Relaxed structures from a DFT study of P substituting for Ru at the Σ7 (321)[-111] symmetric tilt grain boundary in CsCl-type RuAl

They can include metastable forms and reference structures, such as a clean host or a free molecule. Learned potentials proposed many of the starting structures, and made any amorphous part.

A periodic cell (Al90PRu89), relaxed in r2SCAN with the first 24 atoms held:
180
Lattice="8.6113 -6.4441 0 6.889 6.4441 0 0 0 24.3946" pbc="T T T"
Ru 3.424 -1.049 1.202
Ru 8.591 -1.049 1.202
Ru 13.757 -1.049 1.202
Al 6.037 -1.088 1.291
Al 11.203 -1.088 1.291
Al 7.759 5.356 1.291
Al 5.936 -0.895 22.916
Al 11.103 -0.895 22.916
Al 7.659 5.549 22.916
Ru 3.324 -0.909 22.984
Ru 8.491 -0.909 22.984
Ru 13.658 -0.909 22.984
Al 4.276 -3.051 24.081
Al 9.443 -3.051 24.081
Al 5.999 3.393 24.081
Ru 6.864 -3.088 24.207
Ru 12.03 -3.088 24.207
Ru 8.586 3.356 24.207
Al 7.646 -5.486 24.324
Al 4.201 0.958 24.324
Al 9.368 0.958 24.324
Ru 1.652 1.001 24.379
Ru 6.818 1.001 24.379
Ru 11.985 1.001 24.379
Ru 8.759 -5.133 2.074
Ru 5.312 1.306 2.073
Ru 10.481 1.307 2.079
Al 2.762 1.301 2.188
Al 7.929 1.301 2.185
Al 13.098 1.309 2.188
Ru 5.1 -2.883 2.709
Ru 10.267 -2.883 2.702
Al 4.239 3.588 2.747
Ru 6.822 3.558 2.703
Al 7.69 -2.847 2.767
Al 9.41 3.591 2.757
Ru 1.743 -0.551 3.627
Al 9.498 -0.558 3.638
Al 4.338 -0.549 3.646
Ru 6.902 -0.55 3.627
Ru 12.074 -0.549 3.621
Al 14.669 -0.547 3.624
Ru 6.968 -4.658 4.468
Al 9.562 -4.671 4.481
Ru 3.518 1.777 4.462
Al 6.105 1.757 4.479
Ru 8.687 1.776 4.458
Al 11.279 1.769 4.489
Ru 3.454 -2.387 5.177
Al 6.025 -2.387 5.18
Ru 8.627 -2.395 5.194
Al 11.186 -2.4 5.163
Al 7.744 4.048 5.16
Ru 5.171 4.054 5.154
Al 2.642 -0.079 6.038
Ru 5.207 -0.079 6.037
Al 7.792 -0.087 6.01
Ru 10.379 -0.086 6.011
Al 12.973 -0.067 6.006
Ru 6.94 6.375 5.99
Ru 6.95 2.217 6.831
Al 9.553 2.224 6.849
Al 7.851 -4.226 6.894
Ru 10.406 -4.241 6.87
Al 4.379 2.213 6.862
Ru 12.131 2.219 6.856
Al 4.349 -1.921 7.545
Ru 12.111 -1.908 7.546
Al 6.063 4.538 7.478
Ru 6.962 -1.946 7.589
Al 9.524 -1.946 7.572
Ru 8.648 4.517 7.573
Al 0.893 0.326 8.372
Al 11.246 0.345 8.395
Al 6.093 0.37 8.41
Ru 8.678 0.36 8.4
Ru 13.853 0.375 8.428
Ru 3.495 0.364 8.514
Al 11.404 -3.681 9.144
Al 6.233 -3.728 9.24
Al 7.923 2.674 9.175
Ru 5.31 2.763 9.245
Ru 10.515 2.69 9.251
Ru 8.875 -3.825 9.446
Al 2.483 -1.635 9.893
Ru 5.148 -1.518 9.945
Al 7.695 -1.507 9.91
Al 12.799 -1.422 9.905
Ru 6.785 4.866 9.933
Ru 10.298 -1.52 9.996
Al 4.589 1.031 10.714
Al 9.581 0.956 10.699
Al 7.732 -5.507 10.754
Ru 7.049 1.014 10.806
Ru 12.113 1.043 10.822
P 1.999 1.411 11.139
Ru 3.303 -0.626 11.913
Ru 6.849 -3.294 12.106
Al 4.265 -3.112 12.143
Al 6.017 -0.875 12.092
Ru 8.587 -0.851 12.107
Al 11.214 -0.873 12.139
Ru 13.778 -0.916 12.123
Ru 3.369 3.138 12.067
Ru 8.595 3.131 12.084
Al 7.723 5.524 12.07
Al 6.022 3.141 12.156
Al 9.383 -3.152 12.515
Ru 1.664 1.088 13.395
Ru 6.885 1.06 13.42
Ru 12.051 1.096 13.411
Al 7.711 -5.383 13.518
Al 4.285 1.024 13.535
Al 9.457 1.058 13.493
Al 2.483 -1.309 14.226
Ru 5.041 -1.348 14.226
Al 7.599 -1.327 14.334
Ru 10.225 -1.316 14.303
Ru 6.792 5.12 14.273
Al 12.776 -1.29 14.365
Ru 5.182 2.875 14.899
Al 7.788 2.862 14.95
Ru 10.356 2.863 14.902
Al 6.05 -3.577 14.985
Ru 8.596 -3.571 14.983
Al 11.207 -3.59 14.982
Al 0.803 0.549 15.83
Ru 3.381 0.546 15.819
Al 5.956 0.531 15.817
Ru 8.557 0.548 15.818
Al 11.141 0.548 15.84
Ru 13.73 0.553 15.839
Al 4.225 -1.759 16.644
Ru 8.551 4.681 16.606
Ru 6.804 -1.762 16.651
Al 9.383 -1.76 16.679
Ru 11.981 -1.774 16.659
Al 5.952 4.678 16.662
Ru 10.302 -4.052 17.396
Al 7.723 -4.042 17.394
Al 4.289 2.393 17.357
Ru 6.856 2.387 17.366
Al 9.449 2.403 17.355
Ru 12.016 2.393 17.384
Ru 8.559 -6.359 18.209
Al 2.528 0.08 18.204
Ru 5.111 0.087 18.207
Al 7.697 0.088 18.207
Ru 10.278 0.091 18.213
Al 12.863 0.086 18.217
Ru 3.376 -2.218 19.036
Al 5.946 -2.221 19.045
Ru 5.1 4.222 19.043
Al 7.675 4.223 19.018
Ru 8.541 -2.215 19.054
Al 11.113 -2.218 19.052
Ru 6.856 -4.503 19.78
Al 9.445 -4.515 19.768
Ru 3.416 1.941 19.77
Al 6.006 1.931 19.759
Ru 8.58 1.946 19.766
Al 11.167 1.932 19.766
Ru 1.667 -0.378 20.589
Al 4.258 -0.358 20.595
Ru 6.833 -0.373 20.593
Al 9.427 -0.354 20.597
Ru 12.001 -0.374 20.597
Al 14.592 -0.358 20.594
Al 4.175 3.743 21.447
Al 9.342 3.744 21.443
Ru 5.048 -2.687 21.468
Al 7.617 -2.702 21.452
Ru 10.215 -2.689 21.471
Ru 6.772 3.758 21.461
Al 2.621 1.49 22.096
Al 7.785 1.496 22.096
Al 12.951 1.494 22.102
Ru 8.629 -4.942 22.178
Ru 5.185 1.506 22.176
Ru 10.348 1.505 22.176

A periodic cell (Al90PRu89), relaxed in r2SCAN with the first 24 atoms held:
180
Lattice="8.6113 -6.4441 0 6.889 6.4441 0 0 0 24.3946" pbc="T T T"
Ru 3.424 -1.049 1.202
Ru 8.591 -1.049 1.202
Ru 13.757 -1.049 1.202
Al 6.037 -1.088 1.291
Al 11.203 -1.088 1.291
Al 7.759 5.356 1.291
Al 5.936 -0.895 22.916
Al 11.103 -0.895 22.916
Al 7.659 5.549 22.916
Ru 3.324 -0.909 22.984
Ru 8.491 -0.909 22.984
Ru 13.658 -0.909 22.984
Al 4.276 -3.051 24.081
Al 9.443 -3.051 24.081
Al 5.999 3.393 24.081
Ru 6.864 -3.088 24.207
Ru 12.03 -3.088 24.207
Ru 8.586 3.356 24.207
Al 7.646 -5.486 24.324
Al 4.201 0.958 24.324
Al 9.368 0.958 24.324
Ru 1.652 1.001 24.379
Ru 6.818 1.001 24.379
Ru 11.985 1.001 24.379
Ru 8.761 -5.141 2.074
Ru 5.318 1.305 2.078
Ru 10.48 1.305 2.076
Al 2.766 1.299 2.185
Al 7.932 1.301 2.186
Al 13.098 1.299 2.183
Ru 5.104 -2.888 2.701
Ru 10.272 -2.891 2.702
Ru 6.828 3.554 2.709
Al 7.692 -2.857 2.753
Al 4.249 3.586 2.759
Al 9.415 3.589 2.764
Ru 1.747 -0.557 3.622
Al 4.34 -0.563 3.633
Ru 6.913 -0.556 3.62
Al 9.509 -0.556 3.633
Ru 12.083 -0.556 3.621
Al 14.677 -0.557 3.637
Ru 6.969 -4.673 4.452
Al 9.556 -4.693 4.482
Ru 3.527 1.762 4.461
Al 6.118 1.756 4.491
Ru 8.693 1.768 4.462
Al 11.283 1.76 4.482
Al 11.193 -2.406 5.142
Ru 3.463 -2.398 5.185
Al 6.028 -2.404 5.155
Ru 8.63 -2.397 5.171
Ru 5.189 4.046 5.179
Al 7.756 4.04 5.173
Al 2.627 -0.107 6.021
Ru 5.213 -0.1 6.011
Al 7.795 -0.098 6.008
Ru 10.386 -0.088 6.012
Al 12.974 -0.086 6.006
Ru 6.941 6.342 6.021
Al 7.838 -4.234 6.843
Ru 10.411 -4.234 6.834
Ru 12.132 2.215 6.845
Al 4.399 2.206 6.856
Ru 6.966 2.21 6.858
Al 9.562 2.226 6.862
Ru 12.087 -1.951 7.528
Ru 6.918 -1.958 7.565
Al 4.322 -1.944 7.573
Al 9.503 -1.928 7.551
Al 6.057 4.503 7.585
Ru 8.624 4.488 7.614
Al 6.084 0.35 8.392
Al 0.927 0.353 8.408
Ru 3.51 0.359 8.4
Ru 8.682 0.37 8.384
Al 11.268 0.36 8.406
Ru 13.852 0.363 8.408
Al 11.338 -3.757 9.212
Ru 8.757 -3.739 9.231
Al 6.167 -3.774 9.255
Ru 5.274 2.686 9.295
Al 7.877 2.698 9.278
Ru 10.465 2.663 9.294
Al 12.866 -1.509 9.818
Al 2.572 -1.507 9.909
Al 7.755 -1.512 9.875
Ru 5.186 -1.527 9.971
Ru 10.373 -1.517 9.974
Ru 6.811 4.968 10.095
Al 7.923 -5.481 10.686
Al 4.44 0.855 10.711
Al 9.6 0.861 10.718
Ru 7.052 0.837 10.756
Ru 12.272 0.813 10.828
Ru 1.883 0.93 10.799
Al 6.156 2.918 11.804
Al 11.276 3.028 11.818
Al 9.578 -3.347 11.858
Ru 6.967 -3.415 12.008
Ru 8.672 3.079 12.017
P 13.869 -1.188 12.097
Al 6.121 -0.988 12.141
Al 11.172 -0.926 12.149
Ru 3.644 3.235 12.061
Al 7.959 5.486 12.126
Ru 3.555 -1.009 12.193
Ru 8.613 -1.02 12.176
Ru 6.885 1.034 13.415
Ru 1.712 1.076 13.402
Ru 12.045 1.066 13.424
Al 7.736 -5.341 13.533
Al 4.275 1.09 13.484
Al 9.435 1.055 13.499
Ru 6.675 5.137 14.126
Ru 5.015 -1.296 14.305
Ru 10.231 -1.302 14.311
Al 2.396 -1.299 14.378
Al 7.59 -1.281 14.402
Al 12.746 -1.287 14.391
Ru 8.672 -3.531 14.919
Ru 5.195 2.886 14.899
Al 7.784 2.861 14.941
Ru 10.385 2.887 14.894
Al 6.079 -3.569 14.979
Al 11.247 -3.582 14.981
Al 0.797 0.544 15.812
Ru 3.398 0.554 15.816
Al 5.979 0.567 15.84
Ru 8.578 0.568 15.838
Al 11.15 0.568 15.848
Ru 13.73 0.568 15.809
Al 5.939 4.694 16.643
Ru 8.502 4.674 16.627
Al 4.2 -1.761 16.688
Ru 6.804 -1.759 16.669
Al 9.387 -1.75 16.696
Ru 11.98 -1.764 16.673
Ru 10.306 -4.054 17.378
Al 7.742 -4.035 17.361
Al 4.298 2.401 17.356
Ru 6.864 2.404 17.374
Al 9.467 2.416 17.354
Ru 12.032 2.405 17.392
Ru 8.555 -6.351 18.196
Al 2.527 0.086 18.201
Ru 5.112 0.095 18.213
Al 7.698 0.098 18.217
Ru 10.283 0.1 18.219
Al 12.868 0.098 18.212
Ru 3.366 -2.214 19.049
Ru 5.095 4.231 19.04
Al 7.662 4.234 19.044
Al 5.939 -2.214 19.059
Ru 8.537 -2.213 19.054
Al 11.108 -2.219 19.051
Ru 6.862 -4.495 19.773
Al 9.447 -4.512 19.761
Ru 3.414 1.945 19.767
Al 6.003 1.936 19.76
Al 11.172 1.938 19.768
Ru 8.581 1.952 19.771
Ru 1.668 -0.37 20.593
Al 4.259 -0.353 20.596
Ru 6.833 -0.368 20.598
Ru 12.002 -0.371 20.595
Al 14.594 -0.351 20.592
Al 9.425 -0.349 20.598
Al 4.173 3.745 21.446
Ru 5.047 -2.686 21.473
Al 7.616 -2.699 21.453
Ru 10.213 -2.685 21.468
Al 9.339 3.746 21.451
Ru 6.769 3.76 21.467
Al 2.621 1.497 22.096
Al 7.788 1.497 22.097
Al 12.956 1.494 22.097
Ru 8.631 -4.938 22.178
Ru 5.186 1.508 22.177
Ru 10.352 1.505 22.178

A periodic cell (Al90PRu89), relaxed in r2SCAN with the first 24 atoms held:
180
Lattice="8.6113 -6.4441 0 6.889 6.4441 0 0 0 24.3946" pbc="T T T"
Ru 3.424 -1.049 1.202
Ru 8.591 -1.049 1.202
Ru 13.757 -1.049 1.202
Al 6.037 -1.088 1.291
Al 11.203 -1.088 1.291
Al 7.759 5.356 1.291
Al 5.936 -0.895 22.916
Al 11.103 -0.895 22.916
Al 7.659 5.549 22.916
Ru 3.324 -0.909 22.984
Ru 8.491 -0.909 22.984
Ru 13.658 -0.909 22.984
Al 4.276 -3.051 24.081
Al 9.443 -3.051 24.081
Al 5.999 3.393 24.081
Ru 6.864 -3.088 24.207
Ru 12.03 -3.088 24.207
Ru 8.586 3.356 24.207
Al 7.646 -5.486 24.324
Al 4.201 0.958 24.324
Al 9.368 0.958 24.324
Ru 1.652 1.001 24.379
Ru 6.818 1.001 24.379
Ru 11.985 1.001 24.379
Ru 8.751 -5.152 2.071
Ru 5.309 1.293 2.075
Ru 10.471 1.296 2.074
Al 2.758 1.289 2.181
Al 7.924 1.287 2.182
Al 13.086 1.291 2.167
Ru 5.099 -2.897 2.692
Al 7.685 -2.867 2.742
Ru 10.267 -2.901 2.69
Ru 6.821 3.542 2.688
Al 4.241 3.576 2.746
Al 9.409 3.576 2.749
Ru 1.739 -0.572 3.613
Al 4.333 -0.577 3.626
Ru 6.905 -0.571 3.619
Al 9.5 -0.57 3.621
Ru 12.071 -0.57 3.61
Al 14.666 -0.577 3.622
Ru 6.949 -4.695 4.424
Ru 3.518 1.748 4.45
Al 9.545 -4.704 4.465
Al 6.106 1.74 4.477
Al 11.267 1.744 4.467
Ru 8.679 1.753 4.452
Al 11.187 -2.422 5.143
Al 7.741 4.019 5.148
Ru 3.454 -2.416 5.17
Al 6.024 -2.424 5.158
Ru 8.622 -2.408 5.155
Ru 5.176 4.024 5.163
Al 2.614 -0.125 5.996
Ru 5.202 -0.119 6.004
Al 7.783 -0.117 6.005
Ru 10.366 -0.114 5.993
Al 12.947 -0.118 5.982
Ru 6.923 6.319 5.989
Al 7.789 -4.257 6.756
Ru 10.389 -4.26 6.813
Al 4.38 2.191 6.843
Ru 6.949 2.188 6.838
Al 9.539 2.182 6.843
Ru 12.103 2.189 6.823
Ru 12.082 -1.977 7.547
Al 9.499 -1.945 7.543
Al 4.321 -1.974 7.569
Ru 6.913 -1.967 7.575
Al 6.044 4.479 7.557
Ru 8.632 4.452 7.56
Al 0.901 0.29 8.363
Ru 3.494 0.331 8.366
Al 6.069 0.327 8.393
Ru 8.649 0.333 8.395
Al 11.228 0.325 8.366
Ru 13.814 0.338 8.35
Ru 8.651 -3.826 9.081
Al 6.11 -3.776 9.212
Al 11.3 -3.781 9.198
Al 7.861 2.649 9.254
Ru 10.416 2.629 9.265
Ru 5.267 2.655 9.267
Al 2.564 -1.557 9.894
Ru 10.362 -1.523 9.948
Al 12.899 -1.513 9.88
Ru 5.176 -1.539 9.973
Al 7.769 -1.533 9.958
Ru 6.883 4.885 9.974
Al 7.822 -5.65 10.662
Ru 1.855 0.818 10.698
Al 4.41 0.84 10.69
Al 9.532 0.799 10.741
Ru 7.004 0.847 10.792
Ru 12.16 0.883 10.75
Al 9.361 -3.513 11.305
Al 11.181 3.055 11.798
Ru 6.849 -3.463 11.944
Al 6.061 3.031 11.873
Ru 3.393 3.111 11.909
Ru 8.631 3.079 12.015
Al 6.14 -1.027 12.145
Al 7.809 5.507 12.13
Ru 3.484 -0.976 12.185
Ru 13.752 -1.039 12.204
Al 11.247 -0.86 12.185
Ru 8.767 -1.211 12.349
P 10.174 -2.788 13.329
Ru 6.918 1.027 13.402
Ru 12.104 1.118 13.407
Ru 1.736 1.185 13.377
Al 7.771 -5.368 13.495
Al 9.469 1.013 13.481
Al 4.308 1.109 13.475
Ru 5.007 -1.274 14.299
Ru 6.8 5.194 14.297
Al 2.416 -1.279 14.375
Al 7.538 -1.194 14.46
Al 12.797 -1.204 14.456
Ru 8.68 -3.441 14.907
Ru 5.232 2.949 14.867
Al 7.815 2.878 14.931
Ru 10.404 2.869 14.875
Al 6.074 -3.528 15.012
Al 11.355 -3.616 15.227
Al 0.863 0.607 15.835
Ru 3.447 0.554 15.832
Al 5.997 0.605 15.837
Ru 8.603 0.605 15.847
Ru 13.79 0.636 15.841
Al 11.194 0.607 15.856
Al 4.245 -1.759 16.696
Ru 6.847 -1.734 16.688
Al 9.418 -1.722 16.709
Ru 12.022 -1.706 16.704
Al 5.986 4.72 16.685
Ru 8.561 4.7 16.658
Al 7.757 -4.004 17.423
Ru 10.316 -4.011 17.43
Al 4.338 2.42 17.395
Ru 6.885 2.426 17.382
Al 9.493 2.439 17.378
Ru 12.051 2.427 17.411
Ru 8.594 -6.325 18.218
Al 2.558 0.111 18.218
Ru 5.138 0.11 18.219
Al 7.723 0.116 18.237
Ru 10.308 0.111 18.2
Al 12.906 0.14 18.238
Al 7.686 4.246 19.05
Ru 3.39 -2.195 19.065
Al 5.961 -2.194 19.071
Ru 8.559 -2.19 19.08
Al 11.125 -2.194 19.086
Ru 5.125 4.248 19.057
Ru 6.869 -4.476 19.799
Al 9.454 -4.498 19.794
Al 11.178 1.944 19.774
Ru 3.424 1.96 19.787
Al 6.015 1.951 19.765
Ru 8.592 1.967 19.782
Ru 1.682 -0.359 20.604
Ru 6.847 -0.353 20.61
Ru 12.02 -0.356 20.611
Al 4.275 -0.334 20.602
Al 9.446 -0.33 20.6
Al 14.608 -0.337 20.599
Al 4.182 3.753 21.448
Ru 5.05 -2.676 21.477
Al 7.621 -2.692 21.466
Ru 10.22 -2.678 21.483
Ru 6.775 3.767 21.467
Al 9.343 3.753 21.457
Al 2.632 1.506 22.107
Al 7.796 1.51 22.106
Al 12.961 1.508 22.113
Ru 8.638 -4.933 22.19
Ru 5.195 1.514 22.183
Ru 10.356 1.518 22.185

A periodic cell (Al90PRu89), relaxed in r2SCAN with the first 24 atoms held:
180
Lattice="8.6113 -6.4441 0 6.889 6.4441 0 0 0 24.3946" pbc="T T T"
Ru 3.424 -1.049 1.202
Ru 8.591 -1.049 1.202
Ru 13.757 -1.049 1.202
Al 6.037 -1.088 1.291
Al 11.203 -1.088 1.291
Al 7.759 5.356 1.291
Al 5.936 -0.895 22.916
Al 11.103 -0.895 22.916
Al 7.659 5.549 22.916
Ru 3.324 -0.909 22.984
Ru 8.491 -0.909 22.984
Ru 13.658 -0.909 22.984
Al 4.276 -3.051 24.081
Al 9.443 -3.051 24.081
Al 5.999 3.393 24.081
Ru 6.864 -3.088 24.207
Ru 12.03 -3.088 24.207
Ru 8.586 3.356 24.207
Al 7.646 -5.486 24.324
Al 4.201 0.958 24.324
Al 9.368 0.958 24.324
Ru 1.652 1.001 24.379
Ru 6.818 1.001 24.379
Ru 11.985 1.001 24.379
Ru 8.748 -5.108 2.071
Ru 5.306 1.34 2.073
Ru 10.468 1.34 2.072
Al 2.755 1.332 2.18
Al 7.921 1.339 2.18
Al 13.087 1.334 2.175
Ru 5.078 -2.853 2.716
Ru 10.244 -2.855 2.714
Ru 6.8 3.592 2.723
Al 7.667 -2.826 2.768
Al 4.224 3.619 2.772
Al 9.391 3.62 2.776
Ru 1.72 -0.513 3.623
Al 4.314 -0.51 3.635
Ru 6.885 -0.508 3.619
Al 9.482 -0.506 3.633
Ru 12.053 -0.51 3.617
Al 14.649 -0.509 3.636
Ru 6.928 -4.624 4.456
Al 9.519 -4.637 4.482
Ru 3.488 1.82 4.464
Al 6.079 1.811 4.492
Ru 8.651 1.825 4.468
Al 11.241 1.81 4.485
Ru 3.427 -2.337 5.19
Al 5.994 -2.342 5.165
Ru 8.592 -2.334 5.175
Al 11.161 -2.34 5.161
Ru 5.151 4.105 5.185
Al 7.721 4.103 5.189
Al 2.58 -0.033 6.016
Ru 5.165 -0.027 6.016
Al 7.749 -0.026 6.015
Ru 10.333 -0.023 6.013
Al 12.916 -0.029 6.009
Ru 6.891 6.416 6.016
Ru 10.359 -4.154 6.836
Al 7.779 -4.149 6.839
Ru 12.074 2.29 6.847
Al 4.344 2.289 6.869
Ru 6.913 2.285 6.863
Al 9.506 2.298 6.875
Al 4.278 -1.854 7.583
Ru 6.86 -1.86 7.572
Al 9.439 -1.855 7.554
Ru 12.037 -1.873 7.574
Al 6.007 4.585 7.57
Ru 8.604 4.582 7.611
Al 0.845 0.449 8.4
Al 6 0.432 8.403
Al 11.186 0.448 8.385
Ru 3.423 0.454 8.405
Ru 8.604 0.455 8.409
Ru 13.773 0.458 8.394
Ru 8.644 -3.654 9.235
Al 11.253 -3.662 9.24
Al 6.102 -3.647 9.235
Ru 5.229 2.788 9.306
Al 7.837 2.791 9.268
Ru 10.405 2.78 9.316
Al 7.645 -1.405 9.905
Ru 10.273 -1.395 9.943
Al 12.826 -1.378 9.89
Al 2.515 -1.389 9.994
Ru 5.085 -1.425 10.006
Ru 6.833 5.035 9.974
Al 7.752 -5.445 10.705
Al 4.32 0.968 10.683
Al 9.488 0.994 10.731
Ru 1.71 1.038 10.83
Ru 6.921 1.011 10.794
Ru 12.087 1.055 10.802
Al 9.401 -3.201 11.699
Al 6.027 3.136 11.996
Ru 6.872 -3.303 12.078
Al 4.283 -3.16 12.071
Al 6.05 -0.889 12.14
Ru 8.622 -0.882 12.148
Al 11.24 -0.871 12.099
Ru 13.804 -0.905 12.142
Ru 3.385 3.144 12.13
Ru 8.603 3.127 12.099
Al 7.752 5.524 12.163
Ru 3.361 -0.69 12.285
P 2.093 1.365 13.073
Ru 7.041 1.047 13.408
Ru 12.102 1.075 13.398
Al 7.737 -5.426 13.472
Al 9.564 1.026 13.519
Al 4.594 1.069 13.485
Ru 10.254 -1.429 14.245
Al 2.435 -1.543 14.34
Ru 5.111 -1.438 14.29
Al 7.647 -1.405 14.349
Al 12.759 -1.347 14.34
Ru 6.745 4.961 14.301
Ru 8.784 -3.693 14.826
Al 6.177 -3.654 14.986
Ru 5.266 2.841 14.956
Al 7.872 2.755 15.039
Ru 10.469 2.783 14.966
Al 11.345 -3.594 15.068
Ru 3.446 0.471 15.693
Al 0.851 0.439 15.846
Al 6.052 0.473 15.815
Ru 8.642 0.464 15.832
Al 11.211 0.455 15.832
Ru 13.815 0.47 15.8
Ru 8.596 4.624 16.649
Al 4.292 -1.813 16.681
Ru 6.903 -1.841 16.65
Al 9.473 -1.834 16.668
Ru 12.059 -1.806 16.679
Al 6.011 4.634 16.743
Al 7.795 -4.118 17.346
Ru 10.35 -4.13 17.356
Al 4.327 2.324 17.359
Ru 6.898 2.326 17.396
Al 9.501 2.34 17.384
Ru 12.076 2.331 17.379
Ru 8.614 -6.397 18.233
Al 2.594 0.043 18.177
Ru 5.155 0.042 18.185
Al 7.744 0.035 18.216
Ru 10.332 0.037 18.218
Al 12.927 0.053 18.215
Ru 3.407 -2.259 19.048
Al 5.979 -2.257 19.039
Ru 8.578 -2.267 19.037
Al 11.141 -2.273 19.047
Al 7.701 4.175 19.048
Ru 5.124 4.178 19.07
Ru 6.896 -4.531 19.768
Al 9.488 -4.542 19.767
Ru 3.447 1.904 19.769
Al 6.033 1.886 19.769
Ru 8.616 1.904 19.778
Al 11.205 1.9 19.766
Ru 1.694 -0.406 20.584
Al 4.286 -0.387 20.585
Ru 6.853 -0.405 20.59
Al 9.445 -0.395 20.595
Ru 12.024 -0.405 20.593
Al 14.616 -0.386 20.604
Al 7.639 -2.716 21.448
Ru 5.07 -2.708 21.474
Ru 10.237 -2.71 21.479
Al 4.19 3.72 21.464
Ru 6.792 3.733 21.477
Al 9.36 3.723 21.454
Al 2.632 1.469 22.09
Al 7.797 1.472 22.095
Al 12.967 1.476 22.091
Ru 8.643 -4.956 22.177
Ru 5.196 1.485 22.177
Ru 10.366 1.486 22.175
